When Cu2NiMo in P4mm is calculated with HSE, the density of states N(E) averaged over approximately EF ± 0.2 eV is 0.478 states/eV per atom and the average band velocity magnitude at EF is 5.025 10⁵ m/s.
We ran MVS on a (110) slab of SnCuPdSc in F-43m (d_slab = 6.8 Å) and found that its density of states N(E) averaged over approximately EF ± 0.2 eV is 0.643 states/eV per atom.
We ran r²SCAN on a (110) slab of RhIrGe4 in I41/amd (d_slab = 8.3 Å) and found that its density of states N(E) averaged over approximately EF ± 0.2 eV is 0.481 states/eV per atom.
We ran r²SCAN on a (010) slab of Ti6O in Cmmm (d_slab = 4.1 Å) and found that its density of states N(E) averaged over approximately EF ± 0.2 eV is 1.425 states/eV per atom.
When a (100) slab of RhRuSrSi2 in I-4m2 (d_slab = 6.2 Å) is calculated with GGA-PBEsol, the density of states N(E) averaged over approximately EF ± 0.2 eV is 0.647 states/eV per atom.
When a (001) slab of MoTi2Ge6 in C222 (d_slab = 20.1 Å) is calculated with HSE, the density of states N(E) averaged over approximately EF ± 0.2 eV is 0.462 states/eV per atom.
When MoTa3 in P21/m is calculated with r2SCAN+D3(BJ)+SOC, the density of states N(E) averaged over approximately EF ± 0.2 eV is 0.881 states/eV per atom.
When a (100) film of ScRhPtIn (about 11 Å thick, with Ga for the outermost In) is calculated with GGA-PBEsol, the density of states N(E) averaged over approximately EF ± 0.2 eV is 0.444 states/eV per atom.
We ran r2SCAN+rVV10 on a (001) slab of vanadium tetraphosphide in C2/c (d_slab = 8.1 Å) and found that its density of states N(E) averaged over approximately EF ± 0.2 eV is 0.535 states/eV per atom.
We ran HSE on a (11-20) slab of CuRh3 in P-6m2 (d_slab = 5.3 Å) and found that its density of states N(E) averaged over approximately EF ± 0.2 eV is 0.748 states/eV per atom.
When a (010) slab of Au3Sb2 in Pbam (d_slab = 12.6 Å) is calculated with GGA-PBEsol (remark: doubtful), the density of states N(E) averaged over approximately EF ± 0.2 eV is 0.348 states/eV per atom.
When a (10-10) slab of Fe3La2 in P-3m1 (d_slab = 10.5 Å) is calculated with r²SCAN, the density of states N(E) averaged over approximately EF ± 0.2 eV is 0.854 states/eV per atom, the spin polarization near EF is -22.18 % and the max. atomic spin moment ms is 2.415 μ_B.